r2SCAN-L predicts that a (001)-oriented surface of SrZn (Pnma) (9.3 Å thin film) has a density of states within about 0.2 eV of the Fermi energy of 0.895 states/eV per atom.

HSE12s predicts that LaSc2NO2 (P-3m1) has a density of states within about 0.4 eV of the Fermi energy of 0.171 states/eV per atom.

r2SCAN predicts that HfCo4Ge6 (I-42m) has a density of states within about 0.4 eV of the Fermi energy of 0.485 states/eV per atom.

r2SCAN gives a Ga-on-Sn substitution in SnGeSi2O8 (P2/m) (sublattice concentration 1/4) an a-axis lattice constant of 4.370 Å, a b of 2.835 Å, a cell parameter along the c axis of 8.787 Å, a mean dopant-site bond length (CN = 6) of 1.959 Å and a relative change in volume per atom of -1.104 %.